First-principles data

r2SCAN gives cubic Fr<sub>2</sub>ThAt<sub>6</sub> [Fm-3m] a lattice constant a of 12.51 Å. PBEsol predicts that Te substituting for Se in Co2AuSe4 [I41/amd] (1 in 16) has a lattice constant a of 7.168 Å, a lattice constant c of 10.13 Å, a mean distance from the doped site to its 4 nearest neighbours of 2.517 Å and a change in volume per atom of 1.385 %. r2SCAN gives Au on the Ag site (Au<sub>Ag</sub>) in tetragonal AgHg<sub>2</sub>BSe<sub>4</sub> [I-4] (1 in every 4 substituted) a lattice constant a of 5.820 Å, a lattice constant c of 11.39 Å, a mean distance from the doped site to its 4 nearest neighbours of 2.596 Å and a change in volume per atom of -0.112 %. r2SCAN predicts that S on the O site (S<sub>O</sub>) (site 7 of 7) in monoclinic La<sub>2</sub>Zr<sub>2</sub>GeO<sub>9</sub> [C2/m] (1 in every 18 substituted) has a lattice constant a of 17.93 Å, a lattice constant b of 6.311 Å, a lattice constant c of 8.181 Å, a mean distance from the doped site to its 2 nearest neighbours of 2.573 Å and a change in volume per atom of 7.351 %. r2SCAN gives tetragonal AgInSe<sub>2</sub> a lattice constant a of 6.154 Å and a lattice constant c of 11.86 Å. As measured, it has a = 6.102, c = 11.69 Å (chalcopyrite, 298 K). r2SCAN gives cubic ScRhNiZn [F-43m] a lattice constant a of 6.089 Å. r2SCAN predicts that Co substituting for Nb in LiNbO2 [P63/mmc] (1 in 8) has a lattice constant a of 2.896 Å, a lattice constant c of 10.39 Å, a mean distance from the doped site to its 6 nearest neighbours of 2.135 Å and a change in volume per atom of -0.940 %. r2SCAN predicts that Ca on the Mg site (Ca<sub>Mg</sub>) in tetragonal MgNiP [P4/nmm] (1 in every 16 substituted) has a lattice constant a of 3.788 Å, a lattice constant c of 5.923 Å, a mean distance from the doped site to its 9 nearest neighbours of 2.816 Å and a change in volume per atom of 1.376 %. r²SCAN+D3(BJ) predicts that Al on the Sn site (Al<sub>Sn</sub>) in monoclinic SnSe<sub>5</sub> [C2/m] (1 in every 6 substituted) has a lattice constant a of 12.37 Å, a lattice constant b of 3.770 Å, a lattice constant c of 6.441 Å, a mean distance from the doped site to its 6 nearest neighbours of 2.563 Å and a change in volume per atom of -2.275 %. PBEsol gives tetragonal FePd<sub>7</sub> [I4/mmm] a lattice constant a of 3.854 Å and a lattice constant c of 15.39 Å. PBEsol predicts that Ce substituting for La in MgLa2Si2 [P4/mbm] (1 in 12) has a lattice constant a of 7.428 Å, a lattice constant c of 4.405 Å, a mean distance from the doped site to its 15 nearest neighbours of 3.433 Å and a change in volume per atom of -0.799 %. PBEsol gives rhombohedral Eu<sub>2</sub>PBr [R-3m] a lattice constant a of 4.205 Å, a lattice constant c of 20.97 Å, a density of 6.436 g/cm³, a mean distance to the nearest neighbour of 2.931 Å and a shortest distance between two atoms of 2.866 Å. As measured, it has a = 4.385, c = 21.9 Å (anti-NaFeO2 type). r2SCAN gives N on the O site (N<sub>O</sub>) (3-fold site) in orthorhombic CoSO<sub>4</sub> [Pnma] (1 in every 32 substituted) (remark: not the ground state) a lattice constant a of 8.611 Å, a lattice constant b of 6.640 Å, a lattice constant c of 4.751 Å, a mean distance from the doped site to its nearest neighbour of 1.573 Å and a change in volume per atom of -0.246 %. r2SCAN predicts that Li on the Ag site (Li<sub>Ag</sub>) (next to 4 Ag, 5 Al and 4 Cu) in tetragonal Ag<sub>3</sub>CuAl<sub>3</sub> [I4mm] (1 in every 15 substituted) has a lattice constant a of 2.953 Å, a lattice constant c of 24.73 Å, a mean distance from the doped site to its 13 nearest neighbours of 2.796 Å and a change in volume per atom of -0.519 %. r2SCAN predicts that Zr2Ni2Ag [P4/mbm] has a lattice constant a of 7.112 Å, a lattice constant c of 3.254 Å, a density of 8.226 g/cm³, a mean distance to the nearest neighbour of 2.616 Å and a mean distance from Ag to its 14 nearest neighbours of 3.039 Å. r²SCAN+D3(BJ) gives TaNbCSe2 [P3m1] a lattice constant a of 3.319 Å, a lattice constant c of 9.006 Å, a density of 8.579 g/cm³, a mean distance to the nearest neighbour of 2.385 Å and a mean spacing of the layers of 9.007 Å. r2SCAN predicts that B on the Ge site (B<sub>Ge</sub>) in orthorhombic Cu<sub>2</sub>GeSe<sub>3</sub> (1 in every 5 substituted) has a lattice constant a of 3.873 Å, a lattice constant b of 11.61 Å, a lattice constant c of 5.552 Å, a mean distance from the doped site to its 4 nearest neighbours of 2.117 Å and a change in volume per atom of -3.594 %. r2SCAN predicts that Li on the Zn site (Li<sub>Zn</sub>) (4-fold site) in tetragonal Ba<sub>2</sub>MgZn<sub>3</sub>Si<sub>4</sub> [P-4m2] (1 in every 12 substituted) has a lattice constant a of 4.464 Å, a lattice constant c of 10.79 Å, a mean distance from the doped site to its 4 nearest neighbours of 2.742 Å and a change in volume per atom of 0.673 %. r²SCAN+rVV10 predicts that monoclinic ordered MoS<sub>0.5</sub>Te<sub>1.5</sub> [C2/m] has a lattice constant a of 28.48 Å, a lattice constant b of 3.443 Å, a lattice constant c of 5.952 Å, a density of 7.009 g/cm³, a mean distance to the nearest neighbour of 2.563 Å and a β of the conventional cell of 99.93 °. r2SCAN gives tetragonal MnAg<sub>3</sub>Se<sub>4</sub> [I-42m] a lattice constant a of 5.930 Å, a lattice constant c of 11.45 Å, a density of 5.730 g/cm³, a mean distance to the nearest neighbour of 2.446 Å and a shortest distance between two atoms of 2.349 Å. r2SCAN predicts that Ge substituting for Bi in La3Au3Bi4 [I-43d] (1 in 16) has a lattice constant a of 10.37 Å, a mean distance from the doped site to its 3 nearest neighbours of 2.660 Å and a change in volume per atom of -0.791 %. PBEsol gives N on the O site (N<sub>O</sub>) (next to 4 Cu) in orthorhombic Ag<sub>2</sub>Cu<sub>2</sub>O<sub>3</sub> [Fddd] (1 in every 12 substituted) a lattice constant a of 8.295 Å, a lattice constant b of 8.300 Å, a lattice constant c of 10.54 Å, a mean distance from the doped site to its 4 nearest neighbours of 1.937 Å and a change in volume per atom of -0.406 %. r²SCAN+D3(BJ) predicts that PtBr2I2 [C2/m] has a lattice constant a of 8.308 Å, a lattice constant b of 9.107 Å and a lattice constant c of 3.973 Å. PBEsol gives tetragonal FeAlO<sub>4</sub> [I4<sub>1</sub>md] (remark: not the ground state) a lattice constant a of 6.179 Å, a lattice constant c of 5.605 Å, a density of 4.557 g/cm³, a mean distance to the nearest neighbour of 1.819 Å and a shortest distance between two atoms of 1.783 Å. r2SCAN predicts that tetragonal CoSn<sub>2</sub> [I4/mcm] has a lattice constant a of 6.305 Å and a lattice constant c of 5.438 Å. In experiments on it, a = 6.361, c = 5.45 Å (tetragonal). r2SCAN gives Cd on the Al site (Cd<sub>Al</sub>) (site 1 of 5) in trigonal ordered W<sub>0.5</sub>Mo<sub>0.5</sub>Al<sub>5</sub> [P312] (1 in every 30 substituted) a lattice constant a of 4.894 Å, a lattice constant c of 8.840 Å, a mean distance from the doped site to its 12 nearest neighbours of 2.827 Å and a change in volume per atom of 1.260 %. r2SCAN gives rhombohedral Y<sub>3</sub>ZrO [R-3m] a lattice constant a of 6.851 Å and a lattice constant c of 8.386 Å. PBEsol predicts that Lu on the La site (Lu<sub>La</sub>) in delafossite LaCuO<sub>2</sub> [R-3m] (1 in every 8 substituted) has a lattice constant a of 3.774 Å, a lattice constant c of 16.78 Å, a mean distance from the doped site to its 6 nearest neighbours of 2.270 Å and a change in volume per atom of -2.420 %. r2SCAN gives Nb on the Sb site (Nb<sub>Sb</sub>) in cubic CuSbF<sub>6</sub> [Fm-3m] (1 in every 4 substituted) (remark: doubtful: the cells may differ in a second way, such as a distortion that only some of them made, so their differences needn't come from the stated change) a lattice constant a of 7.766 Å and a change in volume per atom of -11.18 %. HSE06 gives Ag on the Ta site (Ag<sub>Ta</sub>) in ferroelectric LiTaO<sub>3</sub> (1 in every 14 substituted) a lattice constant a of 5.133 Å, a lattice constant c of 13.76 Å, a mean distance from the doped site to its 6 nearest neighbours of 1.990 Å and a change in volume per atom of -0.426 %. r2SCAN gives tetragonal Rh<sub>2</sub>Pt [I4/mmm] a lattice constant a of 2.715 Å, a lattice constant c of 11.59 Å, a density of 15.58 g/cm³, a mean distance to the nearest neighbour of 2.674 Å and a shortest distance between two atoms of 2.653 Å. r2SCAN predicts that orthorhombic InGa<sub>2</sub>As<sub>2</sub>Sb [Imm2] has a lattice constant a of 4.201 Å, a lattice constant b of 12.70 Å, a lattice constant c of 5.967 Å, a density of 5.485 g/cm³, a mean distance to the nearest neighbour of 2.523 Å and a shortest distance between two atoms of 2.461 Å.